Simulation summary

compound & case & method & remark & reactive adsorption energy from the gas (negative if exothermic) [eV] \\
\hline
1,3-dimethylimidazol-2-ylidene adsorbed on amorphous SiO2 with 4.1 OH per nm² & coverage 0.69 per nm², reacted: C5H9N2 (with H from the surface, unbound) & RPBE-D3//r2SCAN+rVV10 & the same calculation in r2SCAN+rVV10 missed its lab check; one small patch, and a learned potential made the glass; the surface is metastable, as it has a lower form; other products may be lower & -2.26 \\